{"compound": "clean Mo(110)", "system": "trimethylgallium adsorbed on a full inhibitor layer of butanethiol (bound by BuSH → C4H9S* + ½ H2; 5.9 per nm²), less one molecule per cell,, A = 1.54 nm² per cell", "method": "r2SCAN+rVV10", "nearest-neighbor distance from the molecule's Ga to inhibitor H [Å]": 3.01, "precursor Ga height relative to the top of the undisturbed layer (highest heavy atom) [Å]": 2.2, "net QTAIM (Bader) charge of the adsorbed species [e]": 0.00}